Simulation summary

Formula	Symmetry	Case	Theory	Result
TiNb5	Cmmm	at 5 GPa	SevenNet-l3i5 (machine-learned potential)	cell volume per atom 17.5 Å³/atom
Sc$_4$Bi$_3$SbSe$_4$	I4mm	-	PBEsol	formation energy per atom -1.09 eV/atom
Al$_6$PAs$_4$Sb	Pmm2	-	HSE06	computed band gap 1.67 eV
TiPtSSe$_3$	P3m1	-	PBEsol	average DOS within approximately ±0.2 eV of the Fermi level 0.240 states/eV per atom